DFT results

crystal, symmetry, case, functional, result
VNbWRu3, No. 99, "+1.6% (001) biaxial strain, out-of-plane dimension fixed", PET-MAD-S 1.6 (machine-learned potential), E_strain 11.67 meV per atom; average in-plane stress (tensile positive) 7.674 GPa
ordered Hg0.375Zn0.625S0.75Te0.25, No. 156, uniaxially strained by -0.5% along [0001], GGA-PBEsol, "E_strain 0.165 meV per atom; uniaxial stress (+ tensile, − compressive) -0.447 GPa"
Mg4RhPd2Ag, No. 166, -, r²SCAN, lattice parameter a 4.479 Å; c-axis length 21.95 Å; density 6.802 g cm⁻³; average nearest-neighbor distance 2.686 Å; shortest Ag–neighbor distance in the first coordination shell 2.775 Å; largest Ag–ligand distance in the first coordination shell 3.150 Å
chalcopyrite MgSiP2, I-42d, +1% uniaxial strain along [100], MVS, hole conductivity effective mass (directional harmonic mean) 0.390 m_0; median energy of optical transitions 5.367 eV
LiCuPb2Cl6, R3, -, HSE, theoretical minimum direct energy gap 3.921 eV; median energy of optical transitions 8.063 eV
ordered Al0.6In0.4N, No. 71, lattice fixed to that of Sc3In2N5, GGA-PBEsol, me* 0.12 m_0
LaBiAl2O6, P-3m1, -, GGA-PBEsol, strong-absorption onset (α = 10 μm⁻¹) 3.767 eV; R(589 nm) 16.28 %; refractive index at a wavelength of 589 nm 2.353; extinction coefficient k at 589 nm 0.000; refractive index at a wavelength of 193 nm 2.290; extinction coefficient k at 193 nm 0.938
PbMgS2, No. 156, 2 GPa, GGA-PBEsol, cell volume per atom 26.5 Å³/atom
Ti5Al11, No. 99, uniaxially strained by +2.4% along [110], HSEsol, theoretical bandgap energy 0.00 eV
Sr2MgSe3, No. 164, lattice fixed to that of Sr2MgS3, PET-OMAD-S (machine-learned potential), "elastic stiffness coefficient c44 57.64 GPa; νH 0.309; speed of sound (longitudinal, polycrystalline) 5.023 km s⁻¹; transverse acoustic velocity vT in polycrystalline form 2.640 km s⁻¹; θD^el 308.0 K"
Mg2SnTe4, No. 121, -, evGW0@PBEsol, theoretical bandgap energy 2.11 eV
C13H10N4Te5, No. 5, +0.75% isotropic strain within the (010) plane, rVV10, hole conductivity effective mass (directional harmonic mean) 1.101 m_0; E_strain 0.174 meV per atom; average in-plane stress (tensile positive) 0.238 GPa